rock-salt indium antimonide, +1% [111] uniaxial strain
functional: DFT-PBE
remark: doubtful: the k-mesh, or the interpolation on it, may be too coarse
DOS near E_F (about ±0.2 eV): 0.615 states/eV per atom
average v_F: 9.968 10⁵ m/s

Co2PtNiSi4 (Pm), -1.5% biaxial strain in the (001) plane, other dimensions held
functional: WC
DOS near E_F (about ±0.2 eV): 0.249 states/eV per atom

ScY (P-6m2), +1.5% [0001] uniaxial strain
functional: rSCAN
DOS near E_F (about ±0.2 eV): 1.856 states/eV per atom
average v_F: 2.596 10⁵ m/s

C4HfMo2Ti (C2/m), -1% [010] uniaxial strain
functional: r²SCAN+SOC
DOS near E_F (about ±0.2 eV): 0.293 states/eV per atom

C3Pt2Si3Sn2 (P3m1), same cell size and shape as Ge2Si3C3Sn2
functional: optB88-vdW
DOS near E_F (about ±0.2 eV): 0.357 states/eV per atom

SrCu4As2 (R-3m), -3% biaxial strain in the (0001) plane
functional: MS2
DOS near E_F (about ±0.2 eV): 0.284 states/eV per atom

C2GeSi2Sn (Cm), +0.5% [010] uniaxial strain
functional: optB88-vdW
DOS near E_F (about ±0.2 eV): 0.055 states/eV per atom

S4Zr3 (Cmmm), under biaxial strain of +1.5% in the (100) plane
functional: GFN1-xTB (tight binding)
DOS near E_F (about ±0.2 eV): 3.617 states/eV per atom
mean in-plane stress σ_∥ (positive = tensile): 1.197 GPa

Ta (Im-3m), +2.4% uniaxial strain along [110]
functional: DFT-PBE
DOS near E_F (about ±0.2 eV): 1.378 states/eV per atom
average v_F: 5.729 10⁵ m/s
strain-induced change in total energy: 6.062 meV atom⁻¹
stress along the uniaxial loading direction (positive for tension): 4.509 GPa

CaP2Pd2 (I4/mmm)
functional: DFT-PBEsol
DOS near E_F (about ±0.2 eV): 0.360 states/eV per atom

CoGePd (P63/mmc)
functional: DFT (LDA)
remark: not the ground state
DOS near E_F (about ±0.2 eV): 0.812 states/eV per atom
near-E_F spin polarization: -25.07 %
maximum local spin moment: 0.423 Bohr magnetons

PbSiGe2 (P2), on the lattice of SnSiGe2
functional: DFT-r2SCAN
DOS near E_F (about ±0.2 eV): 0.364 states/eV per atom
average v_F: 10.71 10⁵ m/s

TaMoS3Se (P3m1), +2% biaxial strain in the (0001) plane
functional: rev-vdW-DF2
DOS near E_F (about ±0.2 eV): 0.425 states/eV per atom

AlB3N2P2 (P3m1), (0001) plane strained biaxially by +2.4%, remaining dimensions unchanged
functional: PBE+D3(BJ)
DOS near E_F (about ±0.2 eV): 0.192 states/eV per atom
mean in-plane stress σ_∥ (positive = tensile): 10.38 GPa

Be2NbSi2Y (P-3m1), under biaxial strain of +2% in the (0001) plane
functional: DFT (LDA)
DOS near E_F (about ±0.2 eV): 0.219 states/eV per atom

B4CoFe3 (Pm), -2% [001] uniaxial strain
functional: DFT-PBE
DOS near E_F (about ±0.2 eV): 0.726 states/eV per atom
near-E_F spin polarization: -74.12 %
maximum local spin moment: 1.242 Bohr magnetons
strain-induced change in total energy: 2.394 meV atom⁻¹
stress along the uniaxial loading direction (positive for tension): -4.654 GPa

FePt (Pm-3m), on the lattice of FeCo
functional: DFT (LDA)
DOS near E_F (about ±0.2 eV): 1.315 states/eV per atom
average v_F: 4.110 10⁵ m/s
near-E_F spin polarization: -33.03 %
maximum local spin moment: 1.724 Bohr magnetons
observed: unstrained FePt (CuAuI type, P4/mmm): ordered moment 2.8 μB (for Fe, 300 K, atomically ordered)

Ag4HgRh2Si (R3m), same cell size and shape as Li4Rh2HgSi
functional: optB88-vdW
DOS near E_F (about ±0.2 eV): 0.450 states/eV per atom

InNZn2 (Cmcm)
functional: DFT-PBEsol
DOS near E_F (about ±0.2 eV): 0.235 states/eV per atom

Al3NiPtRu (P4mm)
functional: DFT-PBEsol
DOS near E_F (about ±0.2 eV): 0.295 states/eV per atom

Heusler LiPd2Si
functional: AM05
DOS near E_F (about ±0.2 eV): 0.417 states/eV per atom
average v_F: 7.653 10⁵ m/s
G_VRH: 48.65 GPa
aggregate Young's modulus Y (VRH): 132.4 GPa
elastic stiffness constant C11: 186.6 GPa
elastic stiffness constant C12: 145.4 GPa

TbNi4Si (Cmmm), -0.5% biaxial strain in the (001) plane
functional: DFT-PBE
DOS near E_F (about ±0.2 eV): 1.399 states/eV per atom
near-E_F spin polarization: -56.74 %
maximum local spin moment: 5.801 Bohr magnetons
strain-induced change in total energy: 0.521 meV atom⁻¹
mean in-plane stress σ_∥ (positive = tensile): -1.266 GPa

CoGePtSi (Pm)
functional: AM05
DOS near E_F (about ±0.2 eV): 0.240 states/eV per atom

monoclinic cobalt monogermanide (C2/m), sheared by +4.5% between the [010] and [100] axes
functional: DFT-PBE
DOS near E_F (about ±0.2 eV): 0.578 states/eV per atom
strain-induced change in total energy: 8.268 meV atom⁻¹
tangential stress: 4.380 GPa